Simulation summary

PaS3 in P21/m
functional: DFT (r2SCAN)
r²SCAN energy gap without spin-orbit interaction: 1.15 eV

Rb2NaAsF6 in Fm-3m
functional: DFT (r2SCAN)
r²SCAN energy gap without spin-orbit interaction: 5.02 eV

CsBe2GaF8 in R-3m
functional: DFT (r2SCAN)
r²SCAN energy gap without spin-orbit interaction: 6.97 eV

K2Li2SeS in P4mm
functional: DFT (r2SCAN)
r²SCAN energy gap without spin-orbit interaction: 3.43 eV